1. InGaAlP3 (P3m1, #156), (0001)-plane biaxial strain: +1.5%, cell clamped out of plane: DD-RSH-CAM calculated band gap 1.80 eV